Simulation summary

Ag₂InS₃ [Fdd2] / r²SCAN / plasma frequency: 1.95 eV / vF,rms: 2.69 ×10⁵ m/s / interconnect figure of merit ρλ: 37.0 ×10⁻¹⁶ Ω m² / ωp,min: 1.68 eV / largest principal plasma frequency: 2.09 eV / ρ0λ along the best axis: 31.3 ×10⁻¹⁶ Ω m²
Zr₆Zn₂₃ [Fm3̄m] / r²SCAN / σ_abs/V for a small spherical nanoparticle in water at λ = 400–700 nm: 12 μm²/μm³ / σ_abs/V for a small spherical nanoparticle in water at λ = 700–1350 nm: 4.1 μm²/μm³
GdPuH₂I₄ [P6̄m2] / r2SCAN+rVV10 / CBM effective mass: 9.40 m_e
CsFeI4 [P21/c] / r2SCAN+U+rVV10 / ΔE_hull: 24 meV/atom / density: 4.47 g/cc / energy of formation including the spin-orbit interaction: -0.809 eV per atom
Ag₂Zn₈Al [C2/m] / r²SCAN / Ag 4d partial density of states at the Fermi level per eV per Ag atom: 0.051 / Zn 3d partial density of states at the Fermi level per eV per Zn atom: 0.009 / Al 3p partial density of states at the Fermi level per eV per Al atom: 0.32
KGd2AgSe4 [Cmcm] / r2SCAN+rVV10 / average gadolinium spin moment with its induced spin polarisation included: 7 μB
V₅Mo₄Cr₂ [P1̄] / r²SCAN / mean atoms-in-molecules (AIM) charge on V: 0.39 e / mean atoms-in-molecules (AIM) charge on Mo: -0.44 e / mean atoms-in-molecules (AIM) charge on Cr: -0.09 e
Au₂PdSn [I4̄m2] / r²SCAN / calculated bandgap energy: 0.00 eV
CrSeS [P6̄m2] / r2SCAN+rVV10 shifted to the HSE06 gap / calculated onset energy in excess of the band gap Eg: 0.23 eV / direct absorption edge (α = 10 μm⁻¹): 0.94 eV / direct contribution to the absorption coefficient at 589 nm: 19 per μm / η_max of an ideal 0.5 μm thick solar cell (direct transitions only): 1.9 %
LiHgPO₄ [P4̄2₁m] / r²SCAN / mean atoms-in-molecules (AIM) charge on Li: 0.90 e / mean atoms-in-molecules (AIM) charge on Hg: 1.20 e / mean atoms-in-molecules (AIM) charge on P: 3.86 e / mean atoms-in-molecules (AIM) charge on O: -1.49 e
Ti3Te [Pm-3m] / r²SCAN / colour parameter L*: 80 / CIE 1976 a* coordinate: -3 / CIE b*: 7 / CIELAB chroma C*: 8
Hg₄CdF₁₂ [I4/mmm] / r²SCAN / plasma frequency: 2.30 eV / vF,rms: 3.30 ×10⁵ m/s / interconnect figure of merit ρλ: 32.6 ×10⁻¹⁶ Ω m² / ωp,min: 1.75 eV / largest principal plasma frequency: 3.12 eV / ρ0λ along the best axis: 20.1 ×10⁻¹⁶ Ω m²
La₈CoNi₂Rh [P2/m] / r²SCAN / bulk modulus: 22.1 GPa
PtAsTe₄ [C2/m] / r2SCAN+rVV10 / calculated band gap with SOC: 0.00 eV
ScRhAu2 [P4/mmm] / r²SCAN / smallest gold–gold separation d_min: 2.80 Å / nearest-neighbour Sc–Rh distance: 2.80 Å
BaRuSn₄ [I4/mcm], Ru-99 Moessbauer spectrometry / r²SCAN / Ru Mössbauer isomer shift with respect to ruthenium metal: -0.63 mm/s / Ru quadrupole coupling constant: 0.07 mm/s / electric field gradient (EFG) Vzz at ruthenium nuclei: 0.96 ×10²¹ V/m² / EFG asymmetry (Ru): 0.00